Computed values

When Mg₂Au₃Bi [P4/mmm] is calculated with r²SCAN, the N_5d(EF) of Au in states/(eV·Au atom) is 0.066, the N_6s(EF) of Bi in states/(eV·Bi atom) is 0.024 and the N_6p(EF) of Bi in states/(eV·Bi atom) is 0.57. We ran r²SCAN+rVV10 on BiSb [Imm2] and found that its N_6s(EF) of Bi in states/(eV·Bi atom) is 0.005, its N_6p(EF) of Bi in states/(eV·Bi atom) is 0.012, its N_5s(EF) of Sb in states/(eV·Sb atom) is 0.001 and its N_5p(EF) of Sb in states/(eV·Sb atom) is 0.039. We ran r²SCAN on Ba₂Ag₆ZnSn [R3̄m] and found that its N_5d(EF) of Ba in states/(eV·Ba atom) is 0.57, its N_4d(EF) of Ag in states/(eV·Ag atom) is 0.030, its N_3d(EF) of Zn in states/(eV·Zn atom) is 0.005, its N_5s(EF) of Sn in states/(eV·Sn atom) is 0.041 and its N_5p(EF) of Sn in states/(eV·Sn atom) is 0.38. We ran r²SCAN on La₂Pd₄Ga₃Sn [P4̄m2] and found that its N_5p(EF) of Sn in states/(eV·Sn atom) is 0.35.